Calculated properties

[RPBE on rescaled r2SCAN geometries] Cu [Fm-3m], free-standing 0.72 nm thick (100) film, 4 atomic layers, with 7.8 Cl atoms/nm² adsorbed in an ordered layer on the top face (remark: this method missed its lab check on elements' work functions): work function (mean of the top and bottom faces) = 4.80 eV
[HSE06 ΔSCF on r2SCAN geometries] α-quartz silicon dioxide [P3221], C_i, charge +2, atom: O with 1 C at 1.28 Å and 1 Si at 1.73 Å, 1.3 Å from the defect (remark: such values missed their lab check; metastable, as the same atoms form a lower defect): core-level O 1s binding-energy shift (relative to the perfect crystal) = 3.84 eV
[DFT (r2SCAN)] a-InGaZnO4 obtained at a quenching rate of 270 K ps⁻¹, O atom (bonded to 1 In, 1 Ga and 2 Zn at 1.89 to 2.31 Å), defect-free quenched configuration #7 (remark: such values missed their lab check; a learned potential made the glass): quadrupole coupling C_Q of ¹⁷O = -1.60 MHz, field-gradient asymmetry η = 0.27
[hybrid DFT (HSE06)] interstitial H near the a-HfO2/a-InGaZnO4 interface, distance to interface 2 = 3.3 Å, in a-HfO2, CN(O) = 1 at q = +1, CN(Hf) = 1 and CN(In) = 1 at q = -1 (remark: one site in one model): net spin moment (charge state +1) = 0.00 μB, length of the H atom's shortest bond, to O (charge state +1) = 0.974 Å, intrinsic atomic orbital (IAO) charge of the H atom (charge state +1) = 0.39 e
[scalar-relativistic r2SCAN] an isolated pair of neutral B and Ne atoms, lowest electronic state found: energy of the next electron configuration found above the lowest (0.05 Å apart) = 0.38 eV, energy of the next electron configuration found above the lowest (0.07 Å apart) = 0.54 eV, energy of the next electron configuration found above the lowest (0.1 Å apart) = 0.48 eV, energy of the next electron configuration found above the lowest (0.125 Å apart) = 0.05 eV, energy of the next electron configuration found above the lowest (0.15 Å apart) = 0.29 eV, energy of the next electron configuration found above the lowest (0.2 Å apart) = 0.73 eV
[DFT (r2SCAN)] MnP-type PtSi(010) with one adsorbed H atom per cell, 134 Å² surface cell (remark: not checked against measurements): fraction of reflected electrons that keep their in-plane wavevector = 0.72, fraction of electrons reflected into another band = 0.26
[binary-encounter-Bethe (BEB) theory on Hartree-Fock orbitals with an ωB97M-V threshold] gaseous Zn(OMe)2, name: dimethoxozinc (remark: not checked against measurements): total electron-impact ionization cross section at 70 eV = 11.3 Å², total electron-impact ionization cross section at 100 eV = 11.5 Å², total electron-impact ionization cross section at 200 eV = 9.84 Å², total electron-impact ionization cross section at 500 eV = 6.27 Å², total electron-impact ionization cross section at 1000 eV = 3.97 Å²
[DLPNO-CCSD(T)/CBS//B3LYP-D4 plus ωB97M-V/SMD solvation] reaction in which H2O2 in water oxidizes the germanium–silicon bond of the SiGe model cluster Ge(SiH3)(OH)2-SiH3, no further explicit waters, etchant at 1 mol/L, one-step oxidation (remark: this method missed its lab check; B3LYP-D4 and ωB97M-V disagree, so the saddle may be misplaced; a lower path may exist; ωB97M-V's barriers for Ge and SiGe are far above those from measured etch rates): Gibbs energy barrier at 25 °C (largest rise from the reactants or any minimum reached first) = 135.4 kJ/mol, log10 of the Eyring rate per bond in s⁻¹ (25 °C, 1 mol/L of etchant) = -10.9